First-principles data

Task: estimate the r2SCAN+rVV10 result for aniline adsorbed on a free monolayer of MoS2 (undissociated, 0.72 molecules/nm²).
Answer: min. nonbonded d(C···S), C in adsorbate, S in surface 3.38 Å